## AgTe (P-3m1), (11-20) surface
r2SCAN+D4 results
surface formation energy: 0.18 J m⁻²

## Na3LuBi2Te6 (C2/m), (131) surface
r2SCAN+rVV10 results
surface formation energy: 0.40 J m⁻²

## CuInI2 (I-42d), (101) surface
r2SCAN+rVV10 results
surface formation energy: 0.20 J m⁻²

## tetragonal Cu2CdGe4S10 (I-42d, no. 122), (105)-oriented surface, another cut
DFT (r2SCAN) results
remark: may be polar
surface formation energy: 0.54 J m⁻²

## monoclinic Ca4V2O9 (P2_1/m, no. 11), (001)-oriented surface
r2SCAN+U results
surface formation energy: 0.49 J m⁻²

## monoclinic ZrW2O6 (P2_1/c, no. 14), (011)-oriented surface
DFT (r2SCAN) results
surface formation energy: 2.01 J m⁻²

## rhombohedral Ba3SiO (R-3c, no. 167), (11-20)-oriented surface
r2SCAN+rVV10 results
surface formation energy: 0.63 J m⁻²

## HoErB8 (Cmmm), (221) surface
r2SCAN+rVV10 results
surface formation energy: 2.44 J m⁻²

## KMo3Se3 (P63/m), (10-10) surface
r2SCAN+rVV10 results
surface formation energy: 0.30 J m⁻²

## monoclinic Cu2Au5 (C2/c, no. 15), (31-2)-oriented surface
DFT (r2SCAN) results
surface formation energy: 1.00 J m⁻²

## Cs6Cu12ScTi2Mo2ReTe8Se12S4 (C2), (100) surface
DFT (r2SCAN) results
surface formation energy: 0.28 J m⁻²

## tetragonal Ta2NiRh2Ir3 (P-4m2, no. 115), (112)-oriented surface, no spin
DFT (r2SCAN) results
surface formation energy: 2.72 J m⁻²

## orthorhombic MnIrB (Cmcm, no. 63), (131)-oriented surface
DFT (r2SCAN) results
surface formation energy: 2.19 J m⁻²

## Ti4V20W11Ag5 (P4/mmm), (001) surface
DFT-PBEsol results
surface formation energy: 1.06 J m⁻²

## monoclinic Ba4Tb8Rh14Ir9 (P2/m, no. 10), (001)-oriented surface, another cut
DFT (r2SCAN) results
surface formation energy: 0.47 J m⁻²

## monoclinic Rb4NaVWO4F8 (Cm, no. 8), (20-1)-oriented surface
r2SCAN+rVV10 results
surface formation energy: 0.33 J m⁻²